Simulation summary

At the r²SCAN level, CsPtWO6 (Imma, #74) shows an electrons per atom (filled shells, O 2p) of 4.8 and a band centre from the Fermi level (filled shells, O 2p) of -3.13 eV.

According to r²SCAN, Na5Sm4Si4O16F (I-4, #82) has an electron mass (in the ab plane) of 0.52 m_e and an electron mass (along c) of 0.55 m_e.

According to r²SCAN, Rb3Ca2Cl2F5 (I4/mmm, #139) has a mean Bader basin volume (Rb) of 26.2 Å³, a mean Bader basin volume (Ca) of 11.7 Å³, a mean Bader basin volume (Cl) of 35.3 Å³ and a mean Bader basin volume (F) of 17.1 Å³.

At the r²SCAN level, BaCe2NpN5 (Immm) shows a volume of 16.7 Å³ per atom.

According to r²SCAN+rVV10, Ca3P2 (C2/m) has an electron effective mass of 1.60 electron masses.

At the r²SCAN+rVV10 level, Ba4SiAs4 (P4_2/nmc, #137) shows a gap slope with pressure of -30.6 meV/GPa, a computed gap slope with log volume of 1.25 eV, a computed least direct gap slope with log volume of 0.93 eV and a hydrostatic bulk modulus of 40.8 GPa.

At the r²SCAN level, BaMgAu4Zn2 (R-3m, #166) shows a bulk modulus of 62 GPa.

At the r²SCAN level, Nb6PtAg (Pm-3, #200) shows a states at Fermi level with spin-orbit coupling of 1.15 per eV per atom.

According to r²SCAN, Hf2BN (Cmcm, #63) has a field gradient Vzz (B) of -0.62 ×10²¹ V/m², a field gradient's asymmetry (B) of 0.59, a quadrupole coupling size (B) of 0.613 MHz, a highest NQR line (B) of 0.324 MHz, a field gradient Vzz (N) of -1.61 ×10²¹ V/m² and a field gradient's asymmetry (N) of 0.33.

According to r²SCAN+rVV10, SrPtSb-type BaPtAs has an electrons per atom (filled shells, As 4p) of 4.1 and a band centre from the Fermi level (filled shells, As 4p) of -2.89 eV.

At the r²SCAN+rVV10 level, C10H8Br2CuI2N2 (C2/c) shows an electrons per atom (filled shells, C 2p) of 2.8, a band centre from the valence band top (filled shells, C 2p) of -5.62 eV, an electrons per atom (filled shells, I 5p) of 4.9, a band centre from the valence band top (filled shells, I 5p) of -2.20 eV, an electrons per atom (filled shells, Br 4p) of 5.6 and a band centre from the valence band top (filled shells, Br 4p) of -1.56 eV.

According to r²SCAN, Rb2KInF6 (I4/m) has a hole mass (in the ab plane) of 6.2 m_e and a hole mass (along c) of 8.9 m_e.

According to r²SCAN, CaLa2Cu2Al7 (R-3m) has a field gradient Vzz (Ca) of 1.19 ×10²¹ V/m², a field gradient's asymmetry (Ca) of 0.00, a quadrupole coupling size (Ca) of 1.17 MHz, a highest NQR line (Ca) of 0.251 MHz, a field gradient Vzz (La) of -3.14 ×10²¹ V/m² and a field gradient's asymmetry (La) of 0.00.

At the r²SCAN level, Ra2NpO2(PO4)2 (C2/m, #12) shows an energy above hull of 0.0 meV/atom, a cohesive energy of 5.85 eV/atom, a density of 6.11 g/cm³ and a formation energy with spin-orbit coupling of -3.022 eV/atom.

According to HSE, Rb2AgGdF6 (Fm-3m, #225) has a computed least direct gap of 4.86 eV.

According to r²SCAN, YPdIn (P-62m, #189) has an interband ε2 (0.5 eV) of 31, an interband ε2 (0.75 eV) of 27, an interband ε2 (1 eV) of 29, an interband ε2 (1.25 eV) of 29, an interband ε2 (1.5 eV) of 18 and an interband ε2 (2 eV) of 14.

At the r²SCAN+rVV10 level, Sr3P2 (Ia-3, #206) shows an electrons per atom (filled shells, P 3p) of 5.0 and a band centre from the valence band top (filled shells, P 3p) of -0.48 eV.

According to r²SCAN, Sc3Sb (Pmmn, #59) has a resistivity times mean free path along worst axis of 62.6 ×10⁻¹⁶ Ω m².

According to r²SCAN, CaLaPdPt (Amm2) has a reflectance (450 nm) of 46 %, a reflectance (550 nm) of 46 %, a reflectance (633 nm) of 45 % and a reflectance (650 nm) of 45 %.

According to r²SCAN, Sc4AuPSe2 (P2/m, #10) has a mean Bader charge (Sc) of 1.65 e, a mean Bader charge (Au) of -1.78 e, a mean Bader charge (P) of -1.91 e and a mean Bader charge (Se) of -1.45 e.

According to r²SCAN, CaY3Ni14 (R3m, #160) has a magnetic moment of 0.22 μB per atom.

According to r²SCAN, WB4 (P63/mmc) has a mean Bader basin volume (W) of 12.6 Å³ and a mean Bader basin volume (B) of 7.2 Å³.

At the r²SCAN level, BaInGe (P3m1, #156) shows a plasma frequency of 3.38 eV, a rms Fermi velocity of 5.82 ×10⁵ m/s, a resistivity times mean free path of 25.5 ×10⁻¹⁶ Ω m², a lowest plasma frequency of 3.31 eV, a highest plasma frequency of 3.41 eV and a resistivity times mean free path along best axis of 25.3 ×10⁻¹⁶ Ω m².

At the r²SCAN+U level, LiNiPtO4 (Imma, #74) shows an electron density of states mass of 3.1 m_e, an effective density of conduction states at 300 K of 1.4e+20 per cm³, a distance to the next conduction band of its spin of 0.00 eV, a hole mass of 1.9 m_e, a hole density of states mass of 2.0 m_e and an effective density of valence states at 300 K of 7.1e+19 per cm³.